{"compound": "bcc Mo Σ7(321)[-111] symmetric tilt GB with Sc solute", "system": "1.08 solute atoms per nm²", "method": "DFT (PBEsol)", "remark": "the same calculation in r2SCAN missed its lab check", "energy change on moving the solute from its most stable bulk Mo site to the most stable segregation site (negative if bound) [eV]": -0.69}